r²SCAN+rVV10 gives Be-Zr codoped zincblende GaN with 16.7% and 16.7% of the cations replaced, respectively (relaxed lattice parameters and positions (zero stress), one Ga32Be8Zr8N48 SQS, no configurational averaging) (remark: not checked against measurements; sensitive to the k-mesh or electronic state) an energy relative to the wurtzite phase of 25.8 meV per formula unit. GGA-PBEsol gives zb-GaN with 4.17% As on the anion sublattice (σ = 0, Ga48N46As2 supercell) (remark: not checked against measurements) an energy relative to the wurtzite phase of 13.7 meV per formula unit. HSE06 on r²SCAN+rVV10 geometries gives layered hexagonal (held flat) ZnO with Mn on 16.7% of the cation sites (stress-free, one quasi-random Zn40Mn8O48 cell) (remark: not checked against measurements; a structure has almost no gap, so the k-mesh may be too coarse; sensitive to the k-mesh or electronic state) an energy relative to the wurtzite phase of 112.8 meV per formula unit.